Simulation summary

Compound & Space group & System & Method & Remark & Result & measured \\
\hline
hexagonal GeSb$_4$Te$_7$ & #164 & - & G0W0 from r²SCAN & - & theoretical G₀W₀ quasiparticle band gap 0.59 eV & GeSb4Te7 (amorphous): optical gap = 0.5 eV (film, optical transmission) \\
MgHg10TcTe4S8 & P1 & - & r²SCAN+rVV10 & - & net spin moment 0.00 μ_B/atom & - \\
tetragonal CuPdTa$_8$ & #83 & spin-unpolarized & r²SCAN+rVV10 & - & formation energy from the elements 0.01 eV/atom & - \\
hexagonal Nb$_3$YO$_6$ & #182 & - & DD-RSH-CAM with spin-orbit coupling & - & offset of the lowest direct gap above the band gap calculated with DD-RSH-CAM 0.00 eV & - \\
trigonal Nb$_4$C$_3$Bi$_2$ & #164 & - & r²SCAN+rVV10 & - & density 9.35 g/cm^3; formation energy ΔE$_{cp}$ relative to the most competing phases 67 meV atom⁻¹; cohesive energy per atom 6.62 eV/atom; N(E$_F$) 0.38 per eV per atom & - \\
hexagonal ZnV$_2$TiC$_2$ & #187 & (0001) facet & r²SCAN & - & E$_{surf}$ 1.78 J m⁻² & - \\
trigonal Cd$_2$Zr$_3$B$_4$ & #164 & - & r²SCAN & - & elastic shear modulus 89 GPa; tensile modulus 220 GPa & - \\
TaRhTe2 & Pmna & - & rev-vdW-DF2 & - & net spin moment 0.00 μ_B/atom & - \\
Ba19Se21 & P-1 & (-213) surface & the study of adsorption in HSE06 (starting from r²SCAN+rVV10's structures) & - & DFT-HSE06 adsorption energy of atomic hydrogen 0.47 eV & - \\
hexagonal TaErHoB$_6$ & #187 & - & r²SCAN+rVV10 & - & mean atomic volume 10.6 A^3/atom & - \\
cubic Ti$_4$C$_3$N & #221 & wavelength: 633, thickness: 10 & r²SCAN & - & minimum plasma energy over polarizations 4.82 eV; E$_p$,mid/E$_p$,max of the three principal plasma energies 1; R(633 nm) 39 %; plasmonic figure of merit −ε′/ε″ at 633 nm 0.00; lightness index L* 69; a* 2 & - \\
Hf3GaC2 & P63/mmc & interstitial He & r²SCAN & - & He binding energy (one added atom) -1.81 eV; change in cell volume induced by one extra helium atom 5.4 Å^3; ΔM$_{tot}$ of the cell on adding one He atom 0.00 Bohr magnetons & - \\
Cu2Co2Te5Se & Pmmn & (011) surface & r²SCAN & - & E$_{surf}$ 0.32 J m⁻² & - \\
triclinic HgBiF$_8$ & #2 & - & HSE06+D3 & - & formation energy from the elements -1.53 eV/atom & - \\
tetragonal CdMgTe$_2$ & #122 & - & the study of doping limits (r²SCAN+rVV10, against HSE06's band edges) & - & p-type Fermi level limit above E$_v$ 0.13 eV; n-type dopability limit below the conduction-band minimum (CBM) 0.12 eV; higher of the two doping limits, each measured into the gap from its band edge 0.13 eV & - \\
orthorhombic AuK$_2$RbO & #24 & - & r²SCAN & - & theoretical energy gap 0.58 eV & - \\
rhombohedral CaFeMoSb$_2$P$_6$O$_{24}$ & #146 & - & r²SCAN+U & - & density 3.68 g/cm^3; formation energy ΔE$_{cp}$ relative to the most competing phases 13 meV atom⁻¹ & - \\
Fe2Mo3O12 & R-3 & - & r²SCAN+U & - & site magnetic moment (max.) 4.03 Bohr magnetons; magnetization 0.00 T; E(lowest non-FM order) − E(FM) -7 meV per magnetic atom & Fe2Mo3O12 (monoclinic, P21/c): ordered moment = 4.34 μB (for Fe, 2 K, average over the Fe sites, powder neutron diffraction) \\
ScNaSi$_2$O$_6$ pyroxene & - & (110) facet & r²SCAN & - & E$_{surf}$ 0.97 J m⁻² & - \\
monoclinic ZnAg$_2$SiS$_4$ & #7 & - & r²SCAN & - & elastic shear modulus 20 GPa; tensile modulus 56 GPa & - \\
Hf7N & P63/mmc & - & r²SCAN & - & elastic shear modulus 68 GPa; tensile modulus 173 GPa & - \\
MgGa2SnN4 & P-421c & (111) surface & r²SCAN & may be polar & E$_{surf}$ 2.35 J m⁻² & - \\
Cu3PSe4 & I-42m & (101) surface & r²SCAN & - & E$_{surf}$ 0.35 J m⁻² & - \\
trigonal Cd$_2$HgF$_6$ & #151 & - & r²SCAN+rVV10 & - & mean atomic volume 13.2 A^3/atom & - \\